solid Sn(C5H8NS2)(Me)2Cl (C5H8NS2 has SMILES S=C([S-])N1CCCC1), molecular solid crystallizing in P-1, primitive cell containing 2 formula units / rev-vdW-DF2 (remark: this method missed its lab check on differences between like compounds; this functional's sublimation energies depend on the pseudopotentials) / static sublimation energy (no vibrations): 127.9 kJ/mol / sublimation enthalpy at 298 K: 122.8 kJ/mol / energy to separate the crystal into unrelaxed molecules: 138.3 kJ/mol / energy change of a free molecule on relaxing from its shape in the crystal: -10.4 kJ/mol
amorphous multicomponent oxide with In, Ga and Zn cations in a mole ratio of 1:1:2, O atom (bonded to 2 Ga; to 3 Ga without the defect; 1.70 Å from the defect) at interstitial H (charge -1; as a hydroxyl; nearest metals Zn at 2.3 Å, Zn at 2.4 Å, In at 2.5 Å, Ga at 2.6 Å and Ga at 2.8 Å) / HSE06 on r2SCAN geometries (remark: such values missed their lab check; a learned potential made the glass; it may ionize in a larger cell; metals trap two of the electrons, and in HSE06 such forms are almost never as stable as charge +1) / quadrupole coupling C_Q of ¹⁷O: -4.73 MHz
rock-salt ZrN [Fm-3m], substitutional S impurity at the N site (S_N) / r2SCAN (remark: not checked against measurements) / relaxation volume: 11.3 Å³ / slope of the formation energy with tensile biaxial strain in the (001) plane: -292 meV/% / slope of the formation energy with tensile strain under uniaxial stress along [100]: -121 meV/%
gas-phase dissociative electron attachment e⁻ + P2 → P⁻ + P, parent molecule: diphosphorus / CCSD(T)//ωB97X-D3(BJ) (remark: not checked against measurements) / thermochemical threshold energy at 0 K: 4.15 eV
single missing O atom in a stack of amorphous Al2O3 between two TaN(001) electrodes with 4.8 further O atoms per nm², 9.5 angstrom from the electrode's outer atomic plane at interface no. 1, inside non-crystalline Al2O3, bonding partners 2 Al, 8.0×10¹³ per square centimetre / r2SCAN (remark: one site in one model; includes a wider rearrangement of the stack; not checked against measurements) / formation energy at the electrode's Fermi level (against O2 molecules): 6.06 eV / scavenging energy to move this site's O into the electrode (negative if favourable) (between the electrode's inner atoms): 5.07 eV / energy to move this site's O to the nearer interface (negative if favourable): 3.17 eV
the gas-phase dissociation CHFBr2⁻ (in loosely held pieces) → CHFBr + Br⁻ / ωB97M-V//ωB97X-D3(BJ) (remark: not checked against measurements) / dissociation energy at 0 K: 0.51 eV
otherwise H-covered 4H-SiC(0001) with bilayer steps, reaction AlCl3(g) → AlCl2* + Cl* (dissociative adsorption) at two neighbouring atoms of a step's edge (bare C and bare C), 2.62 nm² cell / r2SCAN+rVV10 / zero-point correction to the reaction energy (from the separated reactants to the product): 0.05 eV
gas-phase reaction In(MeCp) → In + MeCp / ωB97M-V//PBE0-D3(BJ) (remark: not checked against measurements; spin-orbit coupling is treated only roughly) / bond dissociation enthalpy at 298 K: 293.8 kJ/mol / Gibbs energy of reaction at 298 K and 1 bar: 253 kJ/mol / Gibbs energy of reaction at 500 K and 1 bar: 226 kJ/mol / Gibbs energy of reaction at 700 K and 1 bar: 199 kJ/mol
tetragonal Al2Cu [I4/mcm], substitutional Ni impurity at the Cu site (Ni_Cu), element-rich limits at μi = μi(pure element) or where a vacancy formation energy reaches zero, other compounds neglected / r2SCAN (remark: not checked against measurements) / solution energy (Cu-rich, Ni from bulk Ni): -0.92 eV / solution energy (Al-rich, Ni from bulk Ni): -1.39 eV
indium gallium oxide (amorphous, 2 In per 1 Ga), In atom (neighbours O at 2.10, 2.11, 2.11, 2.14 and 2.21 Å; nearest metal Ga at 3.06 Å; 2.36 Å from the defect) at an O vacancy (charge +1; the missing O was bonded to 4 In; nearest metals In at 2.1 Å, In at 2.2 Å, In at 2.4 Å, In at 2.5 Å and Ga at 3.4 Å) / r2SCAN (remark: a learned potential made the glass; it may ionize in a larger cell; this form is never the stable one in HSE06) / net s spin on the atom (in its PAW sphere): 0.013 electrons / net p spin on the atom (in its PAW sphere): 0.004 electrons / net d spin on the atom (in its PAW sphere): 0.003 electrons
first intermediate in the aqueous oxidation of the Si-Ge bond of SiH2(OH)-Ge(GeH3)3 (a cluster model of SiGe) by peracetic acid, 3 further explicit waters, etchant at 1 mol/L, multistep oxidation; at this point: adduct / ωB97M-V/SMD//B3LYP-D4 / Si-Ge Wiberg bond order (bond to the leaving group): 0.87 / intrinsic atomic orbital charge on the central Si: 0.95 e / intrinsic atomic orbital charge on the leaving Ge: -0.20 e
CsCl-type RuAl Σ3 (112)[1-10] symmetric tilt boundary with Ti replacing Al, number of solute atoms per unit GB area = 1.15 nm⁻² / LAK + Landauer transport (remark: the same calculation in r2SCAN missed its lab check on pure metals' clean boundaries; may not be converged) / specific resistance added to the clean boundary's: 0.010 fΩ m² / specific resistance: 0.707 fΩ m² / mean electron reflection probability: 49.1 % / Landauer conductance per area: 0.6941 ×10¹⁵ S/m²
aluminum at the Σ5 [001](210) symmetrical tilt grain boundary in fcc rhodium, number of solute atoms per unit GB area = 1.24 nm⁻² / r2SCAN (remark: this method missed its lab check) / segregation energy from its most stable site in bulk Rh (negative if bound) (most stable site): -0.28 eV
SiHOCH(CH2N(CH3)2)(CH3) adsorbed on Cu(111) / optB88-vdW//rev-vdW-DF2 (remark: the same calculation in rev-vdW-DF2 missed its lab check) / formation energy (against CH4(g), NH3(g), H2O(g), SiH4(g) and H2(g)): 2.72 eV
gas-phase reaction SiH3CH3 → SiHCH3 + H2 / r2SCAN+rVV10//PBE0-D3(BJ) (remark: not checked against measurements) / reaction enthalpy at 298 K: 250.9 kJ/mol
the gas-phase addition WOF4 + N2H4 → W(NH2NH)(OH)F4 / ωB97M-V//ωB97X-D3(BJ) (remark: not checked against measurements) / reaction enthalpy at 298 K: -28.2 kJ/mol / Gibbs energy of reaction at 100 °C and 1 bar: 36.7 kJ/mol / Gibbs energy of reaction at 200 °C and 1 bar: 54.0 kJ/mol / Gibbs energy of reaction at 300 °C and 1 bar: 71.0 kJ/mol / Gibbs energy of reaction at 400 °C and 1 bar: 87.8 kJ/mol